Compound; Symmetry; Functional; Result
PuBr2Cl2; Cmmm, no. 65; r2SCAN+rVV10; "shortest Pu–Cl bond length 2.50 Å; shortest Pu–Br bond length 2.83 Å"
Sn4Bi; R-3m, no. 166; r2SCAN+rVV10; "NN Sn–Sn separation 3.28 Å; shortest Sn–Bi bond length 3.43 Å"
CaZrRh; P4/nmm, no. 129; r²SCAN; "shortest Zr–Rh bond length 2.65 Å; shortest Ca–Rh bond length 3.11 Å"
Ti6ZnAl3; P21/m; r²SCAN; "shortest Ti–Al bond length 2.77 Å; shortest Ti–Zn bond length 2.77 Å; NN Ti–Ti separation 2.78 Å; NN Al–Al separation 2.81 Å"
AuBe5-type UPt5; -; r²SCAN; "NN Pt–Pt separation 2.63 Å; shortest U–Pt bond length 3.10 Å"
Sc4PTe2S; P2/m, no. 10; r²SCAN; "shortest Sc–P bond length 2.59 Å; shortest Sc–S bond length 2.63 Å; shortest Sc–Te bond length 2.96 Å"
Co2RhIr2; P-3m1; r²SCAN; "NN Co–Co separation 2.43 Å; shortest Co–Ir bond length 2.59 Å; NN Rh–Rh separation 2.66 Å"
Cr4AlSi; P4/mmm, no. 123; r²SCAN; "NN Cr–Cr separation 2.50 Å; shortest Cr–Si bond length 2.51 Å; shortest Cr–Al bond length 2.61 Å"
KLiCrCl6; C2; r2SCAN+U+rVV10; "shortest Cr–Cl bond length 2.29 Å; shortest Li–Cl bond length 2.47 Å; shortest K–Cl bond length 3.06 Å"
TiMnIrAl; I-4m2, no. 119; r²SCAN; "shortest Mn–Al bond length 2.66 Å; shortest Ti–Ir bond length 2.66 Å; shortest Ti–Mn bond length 2.66 Å"
CsGaMo2O8; P-3m1, no. 164; r²SCAN; "shortest Mo–O bond length 1.72 Å; shortest Ga–O bond length 1.95 Å; shortest Cs–O bond length 3.28 Å"
Ti5Mn4Ga; P4/mmm, no. 123; r²SCAN; "shortest Ti–Mn bond length 2.53 Å; shortest Ti–Ga bond length 2.72 Å"
Sc2PtAuGe2; P3m1; r²SCAN; "shortest Pt–Ge bond length 2.54 Å; shortest Au–Ge bond length 2.58 Å; shortest Sc–Pt bond length 2.79 Å; shortest Sc–Ge bond length 2.83 Å"
HgCdGeSe4; I-4; r2SCAN+rVV10; "shortest Ge–Se bond length 2.37 Å; shortest Cd–Se bond length 2.65 Å; shortest Hg–Se bond length 2.69 Å"
C26H40P2; P-1, no. 2; r2SCAN+rVV10; "shortest C–H bond length 1.08 Å; NN C–C separation 1.39 Å; shortest C–P bond length 1.84 Å"
Pd19Ge12; C2, no. 5; r²SCAN; shortest Pd–Ge bond length 2.42 Å
CaZn2Ge2; I4/mmm, no. 139; r²SCAN; "NN Ge–Ge separation 2.48 Å; shortest Zn–Ge bond length 2.55 Å; shortest Ca–Ge bond length 3.26 Å"
Ba3MgRh2O9; P-3m1, no. 164; r²SCAN; "shortest Rh–O bond length 1.92 Å; shortest Mg–O bond length 2.09 Å; shortest Ba–O bond length 2.84 Å"
CrMnFe; P3m1; r²SCAN; "shortest Cr–Fe bond length 2.47 Å; shortest Cr–Mn bond length 2.50 Å"
Mn2ZnAl; P4/mmm, no. 123; r²SCAN; "shortest Mn–Al bond length 2.68 Å; shortest Mn–Zn bond length 2.68 Å"
ZnCoF5; P21/c; r2SCAN+U; "shortest Co–F bond length 1.84 Å; shortest Zn–F bond length 1.91 Å"
LuMn2Si2; I4/mmm, no. 139; r²SCAN; "shortest Mn–Si bond length 2.37 Å; shortest Lu–Si bond length 2.96 Å"
Rh2AgSn4; R-3m, no. 166; r²SCAN; "shortest Rh–Sn bond length 2.67 Å; shortest Rh–Ag bond length 2.78 Å"
Rb3NaAu2Sb2; Pm; r2SCAN+rVV10; "shortest Au–Sb bond length 2.65 Å; shortest Na–Au bond length 3.45 Å; shortest Rb–Sb bond length 3.52 Å; shortest Rb–Na bond length 3.57 Å; shortest Rb–Au bond length 3.58 Å"